Computed values

| Compound | Symmetry | Case | Functional | Remark | Magnetic moment [μB/atom] |
|---|---|---|---|---|---|
| Ir₄Mn | C2/m, no. 12 | 8 GPa | LDA | - | 0.00 |
| Fe₃Au₈ | C2/m, no. 12 | - | AM05 | - | 0.88 |
| Mn₅Co₂Ni₅ | C2/m, no. 12 | - | PBEsol | doubtful | 1.01 |
| Co3Au3In2 | Pm | - | BEEF-vdW | - | 0.00 |
| ScNbMnFe | P42/mmc | - | PBEsol | - | 0.10 |
| Ca₃FeNb₂O₉ | P-3m1, no. 164 | 12 GPa | HSE06 | doubtful: a missing or small moment may come from starting with too little spin, or none | 0.00 |
| La3VSb5 | P63/mcm | - | r²SCAN | - | 0.21 |
| Co₅Ni₃ | Cmmm, no. 65 | - | r²SCAN | - | 1.39 |
| FeIr₂Co | Pmmn, no. 59 | under biaxial strain of +2% in the (001) plane | LDA | - | 0.58 |
| MnPtNi₄ | Cmmm, no. 65 | - | AM05 | - | 1.03 |
| NpPt₂Ge₂ | I4/mmm, no. 139 | - | HSE06 | not the ground state | 0.94 |
| Cs₂FeBrF₆ | I4/mmm, no. 139 | +2.4% strain along [110], no Poisson relaxation | PBEsol | - | 0.50 |